DFT results

- Sr2Ga3Si7 (space group No. 12), no spin: DFT (r2SCAN) density ρ 3.55 g cm⁻³, cohesion energy 3.92 eV atom⁻¹, density of states at the Fermi energy 0.116 per eV per atom
- BiScO2 (space group No. 2), no spin: r²SCAN+rVV10 density ρ 6.19 g cm⁻³, cohesion energy 5.68 eV atom⁻¹, density of states at the Fermi energy 0.031 per eV per atom
- MgSn2Sb2 (space group No. 194): r²SCAN+rVV10 density ρ 5.91 g cm⁻³, energy relative to competing phases 106 meV/atom, cohesion energy 2.93 eV atom⁻¹, density of states at the Fermi energy 0.29 per eV per atom
- LaMoN3 (space group No. 161): DFT-PBEsol density ρ 7.24 g cm⁻³, energy relative to competing phases -13 meV/atom
- MnFeSe2I (space group No. 14): r²SCAN+rVV10 density ρ 5.21 g cm⁻³, energy relative to competing phases 73 meV/atom, cohesion energy 3.60 eV atom⁻¹
- MgHg2CoTe4 (space group I-42m): DFT (r2SCAN) density ρ 6.32 g cm⁻³, energy relative to competing phases 50 meV/atom, cohesion energy 2.40 eV atom⁻¹
- MgB2O4 (space group No. 64): DFT (r2SCAN) density ρ 3.32 g cm⁻³, energy relative to competing phases 133 meV/atom, cohesion energy 6.26 eV atom⁻¹
- Y2GaN3 (space group No. 62): DFT (r2SCAN) density ρ 6.18 g cm⁻³, cohesion energy 5.62 eV atom⁻¹
- RhTaO4 (space group I41md): DFT (r2SCAN) density ρ 8.58 g cm⁻³, energy relative to competing phases 12 meV/atom, cohesion energy 6.28 eV atom⁻¹
- SrSc2IrO6 (space group P21): DFT (r2SCAN) density ρ 6.56 g cm⁻³, energy relative to competing phases 128 meV/atom, cohesion energy 6.15 eV atom⁻¹
- MnF2 (space group Pbcn): r²SCAN+U density ρ 3.99 g cm⁻³, energy relative to competing phases -210 meV/atom; vs observed: density 3.99 g/cm³ (orthorhombic high-pressure phase (II), X-ray density, X-ray diffraction)
- HgGaTe2 (space group No. 166): DFT (r2SCAN) density ρ 8.20 g cm⁻³, energy relative to competing phases 151 meV/atom, cohesion energy 2.14 eV atom⁻¹, density of states at the Fermi energy 0.20 per eV per atom; vs observed: HgGaTe2 (tetragonal): density 7.31 g/cm³ (X-ray density)
- C14H6N6Se (space group No. 1): r²SCAN+D4 density ρ 2.03 g cm⁻³, energy relative to competing phases 282 meV/atom
- LaSbS4 (space group P-1), no spin: r²SCAN+rVV10 density ρ 4.48 g cm⁻³, cohesion energy 4.33 eV atom⁻¹, density of states at the Fermi energy 0.108 per eV per atom
- ScMn3Si (space group No. 129): DFT (r2SCAN) density ρ 5.02 g cm⁻³, energy relative to competing phases 44 meV/atom, cohesion energy 4.04 eV atom⁻¹, density of states at the Fermi energy 0.53 per eV per atom
- LaBiRuO5 (space group No. 2): r²SCAN+rVV10 density ρ 8.09 g cm⁻³, energy relative to competing phases 15 meV/atom, cohesion energy 5.54 eV atom⁻¹
- Ba2Sr3Si7 (space group P-62m): DFT (r2SCAN) density ρ 3.82 g cm⁻³, energy relative to competing phases 6 meV/atom, cohesion energy 4.01 eV atom⁻¹, density of states at the Fermi energy 0.23 per eV per atom
- AlTiS3 (space group P-3m1): r²SCAN+rVV10 density ρ 2.85 g cm⁻³, energy relative to competing phases 99 meV/atom, cohesion energy 4.94 eV atom⁻¹, density of states at the Fermi energy 0.25 per eV per atom
- Bi2SnO4 (space group No. 99): r²SCAN+rVV10 density ρ 8.20 g cm⁻³, energy relative to competing phases 239 meV/atom, cohesion energy 4.11 eV atom⁻¹
- LaGaWO6 (space group No. 163): DFT (r2SCAN) density ρ 6.80 g cm⁻³, energy relative to competing phases 64 meV/atom, cohesion energy 6.24 eV atom⁻¹
- CdTe (space group Im-3): r²SCAN+rVV10 density ρ 2.08 g cm⁻³, energy relative to competing phases 545 meV/atom, cohesion energy 1.89 eV atom⁻¹; vs observed: CdTe (F-43m): density 5.86 g/cm³ (300 K); CdTe (β, F-43m): cohesive energy 2.08 eV per atom (298 K)
- Sr2Y2Se5 (space group No. 63): DFT (r2SCAN) density ρ 4.76 g cm⁻³, energy relative to competing phases 32 meV/atom, cohesion energy 4.98 eV atom⁻¹
- FeGa (space group No. 221), no spin: DFT (r2SCAN) density ρ 8.96 g cm⁻³, cohesion energy 3.52 eV atom⁻¹, density of states at the Fermi energy 1.587 per eV per atom
- FeCoGe4 (space group No. 125): DFT (r2SCAN) density ρ 7.89 g cm⁻³, energy relative to competing phases 188 meV/atom, cohesion energy 4.04 eV atom⁻¹, density of states at the Fermi energy 0.37 per eV per atom